DFT results

NiSi2 (space group Fm-3m), dilute Ti solute | r2SCAN (remark: it replaces Si) | heat of solution ΔH_sol at the solubility limit 0.93 eV | ΔV 3.9 Å³ per solute atom
Ba2CrNbO6 (space group P63/mmc), (11-22) surface, ending in O (out of BaO3) over half a plane of BaO, O, Nb, BaO2 (out of BaO3), Cr, BaO3, Cr, BaO3, Nb, O, BaO, O, Nb, BaO3 and Cr, from the bulk band edges | r2SCAN+U | E_vac − E_CBM 2.5 eV
zinc-blende GaAs (space group F-43m, #216), Mg_Ga–Zn_Ga | r2SCAN | pair binding energy (Mg_Ga′ + Zn_Ga′ ⇌ (Mg_Ga–Zn_Ga)′′, isolated defects minus complex) -0.29 eV
(010)-oriented CdSb2 surface (space group Pna21, #33), Sb termination above Cd | r2SCAN+rVV10 | occupied surface-state energy relative to the VBM 0.17 eV | directionally averaged tensile surface stress 0.5 N/m